With PBE, we obtain for Cs2MnSnTe4 [Fddd, No. 70] a hole effective mass mh* harmonically averaged over directions of 0.390 mₑ and a maximum atom-resolved spin moment of 4.186 μ_B.
Calculations on Ta3VO10 [Amm2] with r2SCAN (remark: doubtful) yield a hole effective mass mh* harmonically averaged over directions of 3.227 mₑ.
Calculations on Ba3In2O6 [I4/mmm, No. 139] (-1.6% biaxial strain in the (100) plane) with PBEsol (remark: doubtful) yield a hole effective mass mh* harmonically averaged over directions of 0.931 mₑ.
Calculations on Pb3TaPO8 [R3m, No. 160] with vdW-DF-cx (remark: doubtful) yield a hole effective mass mh* harmonically averaged over directions of 2.691 mₑ.
Calculations on Al2TaNbO8 [Cm, No. 8] with PBE (remark: doubtful) yield a hole effective mass mh* harmonically averaged over directions of 1.311 mₑ.
With TPSS, we obtain for Ag2PbGeTe4 [Ama2, No. 40] (remark: doubtful) a hole effective mass mh* harmonically averaged over directions of 0.197 mₑ.
Calculations on ordered Sc0.8In0.2N [R-3m, No. 166] (+1.5% uniaxial strain along [11-20]) with PBEsol yield a hole effective mass mh* harmonically averaged over directions of 0.391 mₑ, an elastic strain energy of 2.781 meV per atom and an applied uniaxial stress (σ > 0 for tension) of 5.310 GPa.
With PBEsol, we obtain for ordered In0.5Ga0.5Se [P-6m2, No. 187] a hole effective mass mh* harmonically averaged over directions of 0.140 mₑ.